crystal	space group	case	method	remark	result
amorphous organosilicate dielectric (SiCOH) averaging 0.33 methyl groups per silicon atom (simulated as Si30C10O55H30)	-	one CO molecule, guest in the most stable position of one cell, its centre 2.58 Å from the nearest atom of the empty glass, nearest guest–host pair C–H at 2.69 Å	PBE0-D3(BJ) on r2SCAN+rVV10 geometries	not checked against measurements; the glass is a bond-switching model	solution energy E_sol (gas-phase reference, negative = bound) -0.24 eV
gaseous IrMeCl	-	name: chloro(methyl)iridium	r2SCAN-D4//ωB97X-D3(BJ)	not checked against measurements; includes a large, rough spin-orbit shift; a ground state's spin is unsure	adiabatic electron affinity (AEA) for forming the rearranged anion 2.49 eV
AlN(10-10), with one NH2 on each top Al and one H on each top N	-	reaction N-AlCl2* + NH3 → N-AlCl(NH2)* + HCl (co-reactant's ligand exchange; following N-H* + AlCl3 → N-AlCl2* + HCl; the grafted Al is bonded to one N and two NH2 of the surface), 0.93 nm² cell	r2SCAN+rVV10	not checked against measurements	pre-reaction adsorption energy, negative when bound -0.52 eV; ΔE_rxn from the separated reactants to the separated products 1.05 eV; E_rxn with the gaseous product still adsorbed, relative to the separated reactants -0.18 eV; E_des of the gaseous product 1.23 eV
aqueous cleavage of the Si-Cl bond of Si(SiH3)3-Cl (a cluster model of silicon after a halogen's etch) by water (helped by F⁻)	-	1 M etchant, +3 explicit H2O, direct reaction, no adduct formed	ωB97M-V/C-PCM//B3LYP-D4	this method missed its lab check; no saddle was found, so a constrained structure stands in for it	activation free energy with respect to the isolated reactants at 25 °C (Si–Cl scission with Si–O formation and H transfer) 36.0 kJ mol⁻¹
*SiH3F → *SiH3 + *F on t-MoSi2(112) (tetragonal phase, Si-terminated)	-	-	RPBE//rev-vdW-DF2	-	activation energy from the adsorbed reactant 0.85 eV; apparent activation energy relative to the gas-phase reactant 0.93 eV
a-Si:H supercell of composition H12Si108 (hydrogen atomic fraction 10%)	-	reaction Si-H + H2 → Si-H + H2 of one molecule with one Si-H bond, cleaving one typical 1.5 Å bond, attacked Si center with r_Si–H = 1.50 Å and r_Si–Si = 2.33/2.35/2.48 Å, leaving H coordinated by 1 Si	transition-state theory on r2SCAN+rVV10	not checked against measurements; a learned potential made the glass; other bonds change too; some cells of the glass have a lower form; may be several orders of magnitude too high; no tunnelling or back reaction	log₁₀ k_eff (effective rate per bond in s⁻¹, equilibrium with 1 bar gas, 25 °C) -33.3
gas-phase dissociative attachment (e + ScBr2(NH2) → NH2⁻ + ScBr2)	-	-	PBE0-D3(BJ)//ωB97X-D3(BJ)	not checked against measurements	thermodynamic threshold energy at 0 K 3.76 eV
CH2CHCHO(a) → CHCHCHO(a) + H(a) on the Cu(111) facet	-	-	r2SCAN+rVV10//rev-vdW-DF2	not checked against measurements	reaction energy for separately adsorbed reactants and products 0.53 eV
o-hafnium(IV) oxide	Pca21	migration of the K interstitial, path: the lowest for long-range travel along one line, charge +1	r2SCAN meta-GGA	not checked against measurements	activation barrier for hopping 1.67 eV
F-doped β-Ga2O3 (C2/m, 2.78% of O sites substituted, 1.6×10²¹ cm⁻³)	-	ordered neutral dopants, 3 Ga neighbors (1 tetrahedral), undoped-host lattice (r2SCAN), site sym. m, w/o SOC	HSE06 on r2SCAN geometries	not checked against measurements; another form is close in energy, and other methods may prefer it	penetration of the Fermi level into the rigid conduction band of the undoped host filled with as many electrons 1.371 eV; Fermi-level density of states N(E_F) for the same number of electrons in rigid host bands 2.2e+21 per eV per cm³
gas-phase bond fission of MoS2 yielding MoS + S	-	-	ωB97M-V//ωB97X-D3(BJ)	not checked against measurements	BDE(0 K) 4.49 eV
gas-phase dissociation Si(NMe2)(OMe)2 → Si(OMe)2 + NMe2	-	-	B2GP-PLYP-D3(BJ)//ωB97X-D3(BJ)	not checked against measurements	BDE(0 K) 1.96 eV
bare MgO(100)	-	surface Mg atom (bonded to 5 O; 2.2 Å below the adsorbate-free surface's top heavy atom) beside intact adsorbed SiH2Cl2, coverage 0.71 per nm²	HSE06 ΔSCF on r2SCAN+rVV10 geometries	its lab check passed, but had no case like this; a bond of the surface opens	ΔBE(Mg 2p3/2) vs. the substrate peak 0.50 eV
Sc6Pb5	Ibam	r2SCAN structure, axes c < a < b	HSE06 hybrid DFT	-	Sharvin conductance per unit area through the (111) plane 0.170 ×10¹⁵ S/m²
C–H bond scission in adsorbed ethylcyclopentadienyl to give cyclo[C(CHCH3)CHCHCHCH]* + H* on Ni(111)	-	-	harmonic transition-state theory on rev-vdW-DF2	this method missed its lab check on barriers	log10(k_1/s⁻¹), forward step, T = 200 °C 10.4; log10(k_1/s⁻¹), forward step, T = 300 °C 10.8; log10(k_1/s⁻¹), forward step, T = 400 °C 11.1; log10 of the reverse reaction rate per site in s⁻¹ at unit coverages and 300 °C 7.6
reaction tmeda* → CH3N(CH3)CH2CHN(CH3)CH3* + H* on Ni/Si-terminated NiSi(010) (axes b < a < c)	-	tmeda: tetramethylethylenediamine	rev-vdW-DF2	-	stretched C-H bond length in the TS geometry (bond breaking) 1.74 Å; magnitude of the TS imaginary frequency with the slab atoms held fixed 498 cm-1; net atomic Bader charges summed over the adsorbate in the transition state -0.07 e; ZPE correction to the forward barrier -0.21 eV
an isolated pair of neutral Ge and Sn atoms	-	lowest electronic state found, classical scattering by the repulsive part of the potential, by centre-of-mass energy	scalar-relativistic ωB97M-V	not checked against measurements	cross section for momentum transfer at an energy of 100 eV 4.50 Å²; cross section for momentum transfer at an energy of 300 eV 2.92 Å²; cross section for momentum transfer at an energy of 1000 eV 1.64 Å²; cross section for momentum transfer at an energy of 3000 eV 0.856 Å²
amorphous mixed oxide of indium, gallium and zinc in the atomic proportions 1:1:4	-	O atom (bonded to 1 In, 1 Ga and 2 Zn; 2.88 Å from the defect) at an O vacancy holding two H (charge 0; as two H on metals; the missing O was bonded to 4 Zn; nearest metals Zn at 1.9 Å, Zn at 2.0 Å, Zn at 2.1 Å, Zn at 2.1 Å and Zn at 3.7 Å)	r2SCAN meta-GGA	not checked against measurements; a learned potential made the glass; includes a lasting rearrangement of the glass; with the core hole its sign may differ	initial-state contribution to the O 1s binding energy shift from the average over O atoms in the defect-free film 0.29 eV; initial-state O 1s core-level shift (CLS) from the same atom's binding energy in the pristine structure -0.09 eV
Si–O bond cleavage in SiF3-OB(OH)2 (a borosilicate glass cluster model) by HF2⁻ in aqueous solution	-	extra explicit waters: 3, etchant: 1 M, mechanism: associative, path: alternative to the lowest found	r2SCAN-D4/SMD//B3LYP-D4	this method missed its lab check; rough, as a constrained structure stands in for a saddle	activation free energy at 25 °C (largest rise from the reactants or any earlier minimum) 22.3 kJ mol⁻¹
reaction Ta((CH3)3CN)* → TaN* + CH3C(CH3)CH3* on N-terminated ε-TaN(10-11)	-	-	rev-vdW-DF2	this method missed its lab check; a lower path, on which other bonds change too, may exist; the barrier may be too low, as DFT didn't follow the whole path	activation energy from the adsorbed reactant 1.22 eV
low-density non-crystalline InGaZnO4 (mass density 5.24 g/cm³)	-	O atom (bonded to 1 In, 1 Ga and 1 Zn at 1.85 to 2.11 Å), quenched structure 7, no defects	r2SCAN meta-GGA	such values missed their lab check; a learned potential made the glass	¹⁷O NMR quadrupolar coupling parameter C_Q 5.17 MHz; asymmetry η_Q of the quadrupole coupling tensor 0.33
amorphous mixed oxide of indium, gallium and zinc in the atomic proportions 3:1:2	-	O atom (bonded to 1 In, 1 Ga and 1 Zn; 2.75 Å from the defect) at an O vacancy holding one H (charge +1; as H on metal; the missing O was bonded to 2 In and 1 Ga; nearest metals Ga at 1.8 Å, In at 2.2 Å, In at 2.4 Å, Ga at 3.4 Å and Zn at 3.5 Å)	LAK on r2SCAN geometries	such values missed their lab check; a learned potential made the glass	¹⁷O NMR quadrupolar coupling parameter C_Q 4.73 MHz
bare WO3(001) in the monoclinic phase	-	reaction SiMe3(NMe2) → SiMe3* + NMe2* (dissociative adsorption), 1.08 nm² simulation cell	r2SCAN+rVV10	-	Bader atomic charge Q(W) of the reacting atom in the transition-state structure 3.13 e; Bader atomic charge Q(O) of the reacting atom in the transition-state structure -1.14 e; Bader atomic charge Q(Si) of the reacting atom in the transition-state structure 2.88 e; Bader atomic charge Q(N) of the reacting atom in the transition-state structure -1.17 e
N2H4 adsorbed on Mo(110) precovered with 5.3 Cl per nm²	-	1.12 nm² cell	rev-vdW-DF2	this method missed its lab check on clean surfaces	adsorption energy (negative values indicate binding) -1.35 eV; shift in adsorption energy vs. the clean surface (positive if weaker) 0.39 eV